Crystal	Case	Method	Remark	Average a-axis polar displacement of tantalum atoms [Å]	Mean Ta polar displacement along the b axis [Å]	Mean polar displacement Δ_Ta along c [Å]
perovskite NaTaO3	(001) film at +3% biaxial strain, space group Cc, pseudocubic axes a ≤ b	DFT-LDA	not checked against measurements	0.092	0.092	0.002